Computed values

ZnCuPdCa [R3m], (11-20) surface, t_film = 6.4 Å by DFT-HSE06 => computed band gap Eg 0.0 eV
AgCo4Nb [F-43m] by AM05 (remark: doubtful: it includes the strain energy of another functional's geometry) => formation energy 0.0 eV atom⁻¹